formula, case, theory, remark, result
Si on C's site near the interface of nitrided SiO2 on the polar faces of 4H-SiC, "0.7 Å into the 4H-SiC from interface 1, the Si face, (0001), of 4H-SiC against nitrided SiO2, at a site bonded to 4 Si, Fermi level at the VBM of 4H-SiC, against Si and graphite", HISS, one site in one model; includes a wider rearrangement of the stack; not checked against measurements, formation energy for a defect charge of +2 1.43 eV; formation energy for a defect charge of +1 1.65 eV; formation energy for a defect charge of 0 3.44 eV
Sn monomer on bare InAs(110), -, rev-vdW-DF2, "the same calculation in r2SCAN+rVV10 missed its lab check on metal adatoms; the adatom is metastable, as it's lower once it enters or rearranges the surface", energy of adsorption from the free atom (negative for stable adsorption) -2.578 eV
Cl on O's site in amorphous In-Ga-Zn oxide (In:Ga:Zn = 3:2:1), "at an O site originally bonded to Ga at 1.97 Å, In at 2.12 Å, In at 2.19 Å, In at 2.22 Å", DFT-HSE06, a learned potential made the glass; not checked against measurements; one site in one model, "Fermi level, counted upwards from the conduction band minimum, at which the ion takes two electrons and parts into a neutral O vacancy and a distant ion (charge +1) 0.25 eV"
MoO2Br2(ads) on CO-precovered Mo(110) with a CO areal density of 10.7 × 10^14 cm⁻², 1.12 nm² of surface per periodic cell, optB88-vdW//rev-vdW-DF2, the same calculation in rev-vdW-DF2 missed its lab check on clean surfaces; it may split as it lands, adsorption energy E_ads (negative = bound) -1.11 eV; adsorption energy relative to that on the clean surface (positive = destabilized) 4.27 eV
gallium mononitride, "P_N–Li_Ga center, charge -1, spin 1/2, about C3v symmetry, nucleus: Ga with 4 N at 1.90 to 1.97 Å and 1 Li at 2.69 Å, 4.7 Å from the atom with the most spin, mean of 3 alike", r²SCAN on HSE06 geometries, the isotropic part lacks core polarization; in a test radical the isotropic part was over 25% off the all-electron value, isotropic hf interaction constant a of ⁶⁹Ga -2.49 MHz; axial hyperfine coupling constant b of ⁶⁹Ga (with A∥ = a + 2b) 3.59 MHz
Al replacing Si near the interface of SiO2 on the polar Al0.25Ga0.75N surfaces, "1.9 Å into amorphous SiO2 from interface 2 (N face, (000-1), of Al0.25Ga0.75N), site bonded to 1 N + 3 O", DFT-r2SCAN, one site in one model; includes a wider rearrangement of the stack; involves a charge at which the stack's own anions bond to each other; the same calculation in HSE06 missed its lab check, "effective electron correlation energy, U_eff, of the defect in charge state 0 0.54 eV"
exit-channel complex of the gas-phase TaH2Cl3 + AlH3 → TaH3Cl2 + AlH2Cl ligand exchange, singlet state, r²SCAN-D4//ωB97X-D3(BJ), not checked against measurements, "enthalpy minus the summed enthalpies of the isolated reactants, all at 298 K -163.6 kJ mol⁻¹"
InGaZnO4 (amorphous), "O atom (bonded to 2 Ga and 1 Zn; 3.21 Å from the defect) at an O vacancy with one H 2.1 Å away (charge -1; as H on metal; the missing O was bonded to 1 Ga and 2 Zn; the metals nearest to the vacant site are Zn at 1.4 Å, Ga at 1.6 Å, Zn at 2.8 Å, Zn at 3.4 Å and Zn at 3.6 Å)", DFT-r2SCAN, "such values missed their lab check; a learned potential made the glass; metals trap two of the electrons, and in HSE06 such forms are almost never as stable as charge +1; the sign means little, as η is near 1", ¹⁷O quadrupole coupling C_Q (eQV_zz/h) -2.88 MHz; η_Q 0.95